Calculated properties

a mean-field microkinetic model on RPBE//rev-vdW-DF2 (worse than guessing on published processes) gives thermal atomic layer deposition of TiN from TiI4 followed by (CH3)3CNH2 on the mixed N/Ti-terminated TiN(100) surface (doses: 10 Pa for 2 s then 100 Pa for 10 s, with 5 s purges) (remark: this model missed its lab check; the model lacks some of a nitride's states, so a lack of growth may be false; no growth of TiN; that may be false, as this functional puts deposition too far uphill) a net N deposition per ALD cycle at 100 °C of 0.00 atoms/nm², a net Ti deposition per ALD cycle at 100 °C of 0.00 atoms/nm², a net N deposition per ALD cycle at 200 °C of 0.00 atoms/nm², a net Ti deposition per ALD cycle at 200 °C of 0.00 atoms/nm², a net N deposition per ALD cycle at 300 °C of 0.00 atoms/nm² and a net Ti deposition per ALD cycle at 300 °C of 0.00 atoms/nm².